optB88-vdW//rev-vdW-DF2 predicts that the elementary step Ti(NH$_3$)Cl$_2$* → Ti(NH$_3$)Cl* + Cl* at the N/Ti-terminated (100) surface of TiN (remark: the same calculation in rev-vdW-DF2 missed its lab check; the top lies below the separated reactants or products) has a transition-state energy relative to the adsorbed reactant of 1.08 eV. r²SCAN+rVV10//rev-vdW-DF2 predicts that the reaction SiHOC(CF3)(CHC(CF3)(O))* → hfac* + SiH* on Ru(0001) (hfac: hexafluoroacetylacetonate) (remark: the same calculation in rev-vdW-DF2 missed its lab check) has a transition-state energy relative to the adsorbed reactant of 0.37 eV. r²SCAN+rVV10//rev-vdW-DF2 predicts that CH₂C(C)N(ads) → CH₂CC(ads) + N(ads) on hexagonal MoSi₂(101̄1) (Si termination) (remark: the same calculation in rev-vdW-DF2 missed its lab check) has a transition-state energy relative to the adsorbed reactant of 1.59 eV. optB88-vdW//rev-vdW-DF2 gives HN(CH$_3$)$_2$* → N(CH$_3$)$_2$* + H* on Ir(111) (remark: the same calculation in rev-vdW-DF2 missed its lab check) a transition-state energy relative to the adsorbed reactant of 1.13 eV and a TS energy vs. gas-phase reactant of -0.45 eV. r²SCAN+rVV10//rev-vdW-DF2 gives the splitting of CH$_3$* into CH$_2$* and H* on the (110) face of molybdenum already carrying 7.1 CH$_3$ per square nanometer (surface cell area 1.12 nm²) (remark: the same calculation in rev-vdW-DF2 missed its lab check on clean surfaces' barriers) a transition-state energy relative to the adsorbed reactant of 0.62 eV and a ΔE$_{TS}$ relative to the clean surface (gas-phase reference for both) of 0.78 eV. rev-vdW-DF2 predicts that CH$_3$NHCH* → CH$_3$NHC* + H* on Rh(111) (remark: this method missed its lab check) has a transition-state energy relative to the adsorbed reactant of 0.50 eV. RPBE//rev-vdW-DF2 gives the reaction CH2NH* → CH2N* + H* on Si/Ti-terminated C54-TiSi2(131) (axes a < b < c) a transition-state energy relative to the adsorbed reactant of 1.48 eV and a TS energy vs. gas-phase reactant of 0.00 eV. RPBE//rev-vdW-DF2 gives the BCl(a) → B(a) + Cl(a) dissociation step on the Co(0001) facet a transition-state energy relative to the adsorbed reactant of 1.29 eV.